First-principles data

| Compound | Space group | System | Functional | Remark | Result |
|---|---|---|---|---|---|
| ZrSi$_2$ (zirconium silicide) | #63 | Mn$_{\mathrm{Si}}$, the lowest of the inequivalent sites, rich limits set by the pure elements or spontaneous vacancies, ignoring other compounds | optB86b-vdW on r²SCAN geometries | not checked against measurements | dissolution energy of Mn from bulk Mn (Zr-rich) 0.10 eV; dissolution energy of Mn from bulk Mn (Si-rich) 1.11 eV |
| NbSi$_2$ (niobium silicide) | #180 | C$_{\mathrm{i}}$, most stable site, C next to 4 Si, C taken from diamond | r²SCAN+rVV10 on rescaled r²SCAN geometries | not checked against measurements | energy of solution ΔE$_{sol}$ (ZPE not included) 2.78 eV |
| an extra Ta atom in organosilicate glass (SiCOH) with CH2 as a quarter of its bridges | - | charge +1, Fermi level at mid-gap, mean over cells' lowest sites | HSE06 on r²SCAN geometries | not checked against measurements; the glass is a bond-switching model | solution energy (atomic Ta reference) -3.72 eV |
| Au atom inserted into amorphous Al$_2$O$_3$ | - | charge -1, Fermi level at mid-gap, mean over cells' lowest sites | DD-PBE0 on r²SCAN geometries | not checked against measurements; a learned potential made the glass | solution energy (atomic Au reference) 0.67 eV |
| TaSi$_2$ (tantalum silicide) | #180 | bound O–vacancy pair, with the vacancy on the Ta site,, O next to 3 Si, including the vacancy's formation, O taken from H2O with release of H2, removed Ta referred to the pure element | RPBE on rescaled r²SCAN geometries | not checked against measurements | energy of solution ΔE$_{sol}$ (ZPE not included) 4.02 eV; solution energy including r2SCAN zero-point energy 3.81 eV |
| Co atom inserted into amorphous SrTiO$_3$ | - | charge +3, Fermi level at mid-gap, mean over cells' lowest sites | PBEsol on r²SCAN geometries | not checked against measurements; a learned potential made the glass | heat of solution relative to bulk Co 1.57 eV; solution energy (atomic Co reference) -4.25 eV |
| RhAl | Pm-3m | interstitial I, most stable site, I next to 2 Al and 4 Rh, host Al displaced off the lattice sites, I taken from HI with release of H2 | r2SCAN | not checked against measurements; the small cell strains the interstitial, raising its energy | energy of solution ΔE$_{sol}$ (ZPE not included) 12.60 eV; E$_{sol}$ (with ZPE) 12.63 eV |
| NbN (niobium nitride) | #187 | Ge$_{\mathrm{Nb}}$ | optB86b-vdW on r²SCAN geometries | not checked against measurements | defect formation energy of dissolved Ge, chemical potentials fixed by bulk Ge and bulk Nb 4.46 eV |
| Ti atom inserted into amorphous LaAlO$_3$ | - | charge +3, Fermi level at mid-gap, mean over cells' lowest sites | PBEsol on r²SCAN geometries | not checked against measurements; a learned potential made the glass | heat of solution relative to bulk Ti -2.69 eV; solution energy (atomic Ti reference) -8.51 eV |
| Nb$_4$N$_3$ (niobium nitride) | #139 | Zn$_{\mathrm{i}}$ | optB86b-vdW on r²SCAN geometries | not checked against measurements | dissolution energy of Zn, referenced to bulk Zn 3.44 eV |
| Ta2C | P-3m1 | Ir on Ta's site, rich limits set by the pure elements or spontaneous vacancies, ignoring other compounds | r2SCAN | not checked against measurements | dissolution energy of Ir from bulk Ir (Ta-rich) 2.03 eV; dissolution energy of Ir from bulk Ir (C-rich) 0.94 eV |
| Au | #225 | F bound to a monovacancy, F next to 12 Au, including the vacancy's formation, F taken from F2 gas | r²SCAN+rVV10 on rescaled r²SCAN geometries | not checked against measurements; it has a very soft mode at the vacancy, so its vibrations are rough | solution energy including r2SCAN zero-point energy -1.15 eV |